Computed values

- hexagonal IrRu (P6̄m2, hexagonal): r2SCAN calculated band gap 0.00 eV
- ellisite (Tl₃AsS₃): r2SCAN formation energy -0.40 eV per atom
- triclinic PbAgTlAs₂S₅ (P1̄, triclinic), tin on the arsenic site (Sn_As): the study of a defect (r²SCAN+rVV10, against HSE06's band edges) defect's formation energy in mid-gap, under the growth that favours it 0.72 eV
- orthorhombic Sn₂In₂CuAgS₈ (Imm2, orthorhombic): HSE06 calculated least direct gap 1.51 eV